1. NbTaSn2O7 [No. 8]: SOGGA11 (remark: doubtful: it includes the strain energy of another functional's geometry) formation energy from the elements -1.8 eV/atom